We ran PBE0-D3(BJ) on gaseous PH2 and found that its μ is 0.58 D, its HOMO level is -7.24 eV, its calculated ΔE_HOMO-LUMO is 4.13 eV, its zero point energy is 35.3 kJ mol⁻¹, its absolute entropy at 298 K (standard state) is 213 J/(mol K) and its harmonic frequency of the mode with the highest IR intensity is 2398 1/cm. We ran rev-vdW-DF2 on gaseous Ru(C5H4F)2 (C5H4F has SMILES Fc1cc[cH-]c1) (from the crystal with space group P21/c, 4 formula units per primitive cell, hypothetical packing copied from the Fe analogue) and found that its μ is 2.53 D, its lowest vibrational frequency in the harmonic approximation is 25 1/cm and its d_avg(Ru–C) is 2.183 Å.